DFT results

formula	space group	case	theory	remark	magnetization M [μB per atom]
Br₂Cl₄CsMnNa	#119	-	TASK	-	0.3
Co₂ErZr	#225	-	PBEsol+SOC	-	0.9
CrF₅Mg	#15	-	DFT-PBEsol	-	0.4
GdPdSn	#189	using the GdPdAl cell parameters	DFT (r2SCAN)	-	2.5
La2Ni3MnSi4	P-4m2	-	DFT-PBEsol	-	0.2
Rb3ErV2O8	P-3m1	+1.2% biaxial strain in the (11-20) plane	TM	not the ground state	0.2
O₃RuTi	#166	-	DFT-PBEsol	-	0.0
Ga₂NiS₄	#12	-4.5% biaxial strain parallel to (001), zero out-of-plane strain	HSE06+D3(BJ)	-	0.0